Task: estimate the HISS result for the (100) surface of Nb5W2 (I4/mmm) (6.4 Å film).
Answer: WF 3.7 eV

Task: estimate the DFT-HSE06 result for molybdenum mononitride (P6<sub>3</sub>/mmc).
Answer: electronic density of states near the Fermi level (within about 0.4 eV) 0.295 states/eV per atom

Task: estimate the DFT-PBEsol result for HfZr2TiS4O4 (C2) (remark: doubtful: the cell and its end members may not have kept one structure).
Answer: alloy formation enthalpy from the C222 parent compounds HfZr<sub>2</sub>TiO<sub>8</sub> and HfZr<sub>2</sub>TiS<sub>8</sub> 196.7 meV per atom

Task: estimate the DFT-PBEsol result for S<sub>P</sub> (next to 3 Al and 1 In) in Al<sub>3</sub>As<sub>3</sub>InP (P3m1) (1 in 6).
Answer: calculated occupied-unoccupied gap 0.000 eV

Q: What does DFT-r2SCAN give for a (110)-oriented Heusler MnNi<sub>2</sub>Sn surface (4.2 Å film) (remark: doubtful: it includes the strain energy of another functional's geometry)?
A: The surface energy σ is 1.3 J/m².

Q: What does r²SCAN+D3(BJ) give for Sb substituting for S (next to 1 In, 2 Mg and 1 Sc) in MgScInS4 (Imma) (1 in 16)?
A: The calculated occupied-unoccupied gap is 0.000 eV.

Task: estimate the mBEEF result for Hf<sub>Sr</sub> in Ag<sub>3</sub>Bi<sub>4</sub>MgSr<sub>2</sub> (C222) (1 in 6).
Answer: electronic density of states near the Fermi level (within about 0.4 eV) 0.215 states/eV per atom

Task: estimate the HISS result for a neutral Nb vacancy in NbNiSi (Imma) (36-atom cell).
Answer: electronic density of states near the Fermi level (within about 0.4 eV) 0.426 states/eV per atom

Q: What does DFT (LDA) give for Al<sub>In</sub> (q = 0) (site 2 of 2) in Al<sub>3</sub>As<sub>6</sub>BIn<sub>2</sub> (Cm) (36-atom cell, from the pure elements) (remark: doubtful: it includes the strain energy of another functional's geometry)?
A: The defect formation enthalpy ΔH<sub>f</sub> is -0.5 eV.

Task: estimate the SevenNet-l3i5 (machine-learned potential) result for NbW (Amm2).
Answer: ΔH<sub>f</sub> -0.1 eV atom⁻¹

Q: What does DFT-PBEsol give for N<sub>4</sub>NbZr<sub>3</sub> (R-3m)?
A: The electronic density of states near the Fermi level (within about 0.4 eV) is 0.366 states/eV per atom.

Task: estimate the DFT-r2SCAN result for BiCsKLaSe<sub>4</sub> (P2/m).
Answer: modulus of rigidity (Hill average) 18.73 GPa, Young's modulus (Voigt–Reuss–Hill average) 47.59 GPa, alloy formation enthalpy from the P2/m parent compounds Cs<sub>2</sub>LaBiSe<sub>4</sub> and K<sub>2</sub>LaBiSe<sub>4</sub> 23.66 meV per atom, ν<sub>H</sub> 0.271, aggregate compressional wave velocity V<sub>P</sub> 3.414 km s⁻¹ and v<sub>t</sub> (polycrystal) 1.915 km s⁻¹

Task: estimate the DFT-PBEsol result for a (0001)-oriented Al<sub>3</sub>Mo<sub>2</sub>V<sub>2</sub> surface (R-3m) (18.4 Å film).
Answer: surface energy σ 2.2 J/m²

Task: estimate the rev-vdW-DF2 result for lithium selenoindate (R-3m) (remark: doubtful: it includes the strain energy of another functional's geometry).
Answer: ΔH<sub>f</sub> -0.8 eV atom⁻¹

Task: estimate the DFT-HSE06 result for CaPb<sub>2</sub>S<sub>2</sub>SnTe<sub>2</sub> (P2/m).
Answer: V/N 30 Å³/atom

Q: What does HSEsol give for InTi (Pmma)?
A: The electronic density of states near the Fermi level (within about 0.2 eV) is 0.673 states/eV per atom.

Task: estimate the MS-B86bl result for Cu<sub>4</sub>Pt<sub>5</sub> (I4/mmm).
Answer: electronic density of states near the Fermi level (within about 0.2 eV) 0.954 states/eV per atom

Task: estimate the rev-vdW-DF2 result for an ultrathin sheet of HS<sub>2</sub>Ta (R3m) (4 layers) (remark: doubtful).
Answer: ionisation energy 6.4 eV

Q: What does PBEsol+DMFT give for C<sub>2</sub>FeY<sub>2</sub> (C2/m)?
A: The largest persistent d-electron local moment in the paramagnet is 0.731 Bohr magnetons, the largest instantaneous d-shell magnetic moment is 1.879 Bohr magnetons and the m*/m<sub>band</sub> is 1.818.

Q: What does DFT-PBEsol give for La<sub>i</sub> (q = 0) in LaMg<sub>2</sub>Zn<sub>4</sub> (I4/mmm) (28-atom cell)?
A: The electronic density of states near the Fermi level (within about 0.4 eV) is 0.478 states/eV per atom.

Task: estimate the HISS+SOC result for a (100)-oriented AgBiF<sub>2</sub>S surface (Cmcm) (3.8 Å film).
Answer: ionisation energy 7.4 eV

Q: What does DFT-PBEsol give for Ti2Se3 (P21/m)?
A: The electronic density of states near the Fermi level (within about 0.4 eV) is 0.686 states/eV per atom.

Task: estimate the DFT-PBEsol result for a neutral Ca vacancy in CaSc2SiN4 (Cmcm) (48-atom cell, from the pure elements).
Answer: defect formation enthalpy ΔH<sub>f</sub> 5.8 eV

Q: What does DFT-PBEsol give for MoN<sub>16</sub>Pt<sub>7</sub> (P-1) (far pair) (remark: doubtful)?
A: The E<sub>int</sub> of the pair (< 0 for attraction) is -0.024 eV.